Computed values

Compound	Space group	Case	Functional	Result
tetragonal CoCaN	P4_2/mmc	double counting: fixed, bands: pbesol, kelvin: 600	PBEsol+DMFT at 600 K with a fixed double counting, paramagnetic	paramagnet's gap by DMFT 0.0 eV; mass enhancement by DMFT 4.27; electronic heat capacity coefficient γ by DMFT, per formula unit 31.6 mJ/(mol K²); paramagnet's largest lasting local moment along one axis by DMFT 1.25 μB; largest instantaneous local moment along one axis by DMFT 1.71 μB
tetragonal Cu2Ac2O5	P4_2/m	-	r2SCAN+U	volume 14.8 Å³/atom
trigonal Fe2CuTlSe4	P3_1	-	HSEsol	formation energy -0.40 eV/atom
monoclinic In3Te4I	C2	-	r2SCAN+rVV10	volume 37.4 Å³/atom
trigonal AlScZn2S5	P3m1	-	optB86b-vdW	calculated band gap 1.61 eV
trigonal TaSc2CuN4	P-3m1	-	DFT (r2SCAN)	net magnetic moment 0.00 μB/atom
hexagonal silver chromium disulfide (AgCrS2)	P6_3mc	-	DFT (r2SCAN)	net magnetic moment 0.00 μB/atom
orthorhombic ScMnYS4	Imma	-	DFT (r2SCAN)	shear modulus 28 GPa; Young's modulus 75 GPa